r2SCAN+rVV10 predicts that Imma Zn2SnO4(011) [spinel (111)] on Cmc21 Ge2ON2(100) has a work of separation of 2.98 J m-2, a shortest nearest-neighbour distance across the interface of 1.77 Å and an interface dipole barrier of -2.57 eV.
r2SCAN+rVV10 with HSE06 band edges predicts that graphite/ML Bi2Se3 (remark: this method failed a lab check: a barrier's change between two contacts, against spectra) has an EF − Ev at the interface of 1.517 eV.
r2SCAN+rVV10 gives cubic TiN(100)/hexagonal Zn(0001) a work of separation of 1.07 J m-2, a shortest nearest-neighbour distance across the interface of 2.17 Å and a junction contact potential of -1.44 eV.
In experiments on the interface of Si with Si0.75Ge0.25, the conduction band offset is 0 eV (in size, film, strained, on unstrained Si (y = 0), error 60 meV, in situ x-ray photoemission). In experiments on the interface of Si0.75Ge0.25 with Si, the valence band offset is 0.13 eV (Si0.75Ge0.25's edge is the higher). HSE06+SOC gives Si/Si0.75Ge0.25 on Si0.75Ge0.25(110) an electron barrier from Si into Si0.75Ge0.25 of 0.134 eV, a hole barrier from Si into Si0.75Ge0.25 of -0.152 eV, a computed energy gap of Si of 1.052 eV and a computed energy gap of Si0.75Ge0.25 of 1.035 eV.
r2SCAN+rVV10 gives P-6m2 WN(10-10) on P-4m2 InGaSb2(001) [zincblende (100)] (remark: this method failed a lab check: work of separation) a work of separation of 0.53 J m-2.
r2SCAN gives a Ti2AlN/SiGe(110) Schottky junction an interfacial energy of -0.11 J m-2.
r2SCAN+rVV10 with HSE06 band edges gives Cmcm FeAl6(001) on P-1 In4Sn3O12(001) (remark: this method failed a lab check: a barrier's change between two metals on one substrate) an Ec − EF at the interface of -0.90 eV and an EF − Ev at the interface of 3.68 eV.
r2SCAN+rVV10 predicts that cubic BaNbO3(100)/cubic Mg3NF3(100) has a shortest nearest-neighbour distance across the interface of 2.07 Å and an interface dipole barrier of 0.78 eV.
r2SCAN gives a CrB/ZnO(10-10) Schottky junction an interfacial energy of 2.45 J m-2.
r2SCAN with HSE06 band edges predicts that RhSi on Si(110), with segregated In (remark: this method failed its lab check) has an Ec − EF at the interface of 0.68 eV and an EF − Ev at the interface of 0.43 eV.
r2SCAN+rVV10 gives kesterite-type Cu2ZnGeTe4(001)/zinc-blende BN(100) a work of separation of 1.20 J m-2, a shortest nearest-neighbour distance across the interface of 1.92 Å and an interface dipole barrier of 0.21 eV.
r2SCAN predicts that Ti2N on 3C-SiC(001) has an interfacial energy of 2.14 J m-2.
r2SCAN+rVV10 with HSE06 band edges predicts that orthorhombic Ag2GeS3(100) on top of hexagonal In2Se3(10-10) has a hole barrier from Ag2GeS3 into In2Se3 of -0.21 eV and an electron barrier from In2Se3 into Ag2GeS3 of -0.45 eV.
r2SCAN+rVV10 gives monoclinic La2Si2O7(011)/cubic Ge(110) a work of separation of 0.61 J m-2, a shortest nearest-neighbour distance across the interface of 1.91 Å and an interface dipole barrier of -0.93 eV.
r2SCAN+rVV10 with HSE06 band edges gives rhombohedral RbHoSe2(0001) on top of trigonal SrZn2As2(0001) (remark: 4f levels left out) a hole barrier from RbHoSe2 into SrZn2As2 of 1.02 eV and an electron barrier from SrZn2As2 into RbHoSe2 of 2.49 eV.
r2SCAN+rVV10 with HSE06 band edges gives Cmcm NiB(010) on P3121 B2O3(01-11) (remark: this method failed a lab check: a barrier's change between two metals on one substrate) an Ec − EF at the interface of 3.33 eV and an EF − Ev at the interface of 5.19 eV.
r2SCAN+rVV10 with HSE06 band edges gives a tetragonal CoSn2(110) contact on tetragonal InGaSb2(001) [zincblende (100)] (remark: this method failed a lab check: a barrier's change between two metals on one substrate) an Ec − EF at the interface of 0.15 eV and an EF − Ev at the interface of -0.04 eV.
r2SCAN with HSE06 band edges gives the Co3Ni/a-SiO2 interface (remark: a learned potential made the glass; doubtful) an EF − Ev at the interface of 5.04 eV.
r2SCAN+rVV10 predicts that rhombohedral Bi(01-12)/monoclinic TiS3(001) has a shortest nearest-neighbour distance across the interface of 3.44 Å and an interface dipole barrier of -0.99 eV.
r2SCAN with hybrid band edges gives the a-Hf0.7Nb0.3O1.84N0.2/InGaAs2 interface (remark: a learned potential made the glass; this method failed its lab check) an electron barrier from InGaAs2 into Hf0.7Nb0.3O1.84N0.2 of 1.902 eV and a hole barrier from InGaAs2 into Hf0.7Nb0.3O1.84N0.2 of 2.322 eV.
r2SCAN+rVV10 predicts that hexagonal TaSi2(10-10)/tetragonal Mo2N(101) has a work of separation of 5.24 J m-2, a shortest nearest-neighbour distance across the interface of 2.15 Å and a junction contact potential of 0.21 eV.
r2SCAN+rVV10 predicts that face-centered cubic Rh(100)/tetragonal CoGa3(001) has a work of separation of 5.16 J m-2, a shortest nearest-neighbour distance across the interface of 2.43 Å and a junction contact potential of 1.00 eV.
r2SCAN+rVV10 with HSE06 band edges predicts that tetragonal ZnSnAs2(110) on top of cubic ZnSe(110) (remark: not checked against measurements) has a hole barrier from ZnSnAs2 into ZnSe of 1.02 eV and an electron barrier from ZnSe into ZnSnAs2 of -0.68 eV.
r2SCAN with hybrid band edges predicts that amorphous SnO2 on 4H-SiC (remark: a learned potential made the glass) has a hole barrier from 4H-SiC into SnO2 of 2.063 eV.
r2SCAN with HSE06 band edges predicts that a NiSb2/diamond(100) Schottky junction (remark: this method failed its lab check) has an Ec − EF at the interface of 4.42 eV and an EF − Ev at the interface of 0.88 eV.
r2SCAN+rVV10 with HSE06 band edges gives P-3m1 HfS2(0001) on Pnma GeSe(100) a hole barrier from HfS2 into GeSe of -1.43 eV and an electron barrier from GeSe into HfS2 of -0.92 eV.
r2SCAN predicts that a Nb3Ga2/GaSb(110) Schottky junction has an interfacial energy of 1.10 J m-2.
r2SCAN+rVV10 predicts that a Sr(111)/CrB-structured TaB(111) stack has a work of separation of 2.08 J m-2, a work of adhesion Wad (at most 2γ_metal) of 0.86 J m-2, a wetting angle of 0 deg and a separation between the metal and substrate slabs of 2.45 Å.
r2SCAN+rVV10 with HSE06 band edges gives a cubic RhSi(110) contact on cubic LiBr(110) (remark: this method failed a lab check: a barrier's change between two metals on one substrate) an Ec − EF at the interface of 3.48 eV and an EF − Ev at the interface of 2.65 eV.
r2SCAN+rVV10 predicts that bilayer SnF4 has a work of separation of 0.519 J m-2, a tangential interface stiffness (Kt) of 59.6 GPa/nm and an interlayer gap between outermost atomic planes of 0.051 Å.
r2SCAN+rVV10 predicts that Ag(001) on SiO2(001) (α-cristobalite structure) has a separation between the metal and substrate slabs of 1.10 Å.
r2SCAN+rVV10 gives α-Co2Si(001)/monoclinic TaTe2(20-1) a work of separation of 1.08 J m-2, a shortest nearest-neighbour distance across the interface of 2.43 Å and a junction contact potential of -0.14 eV.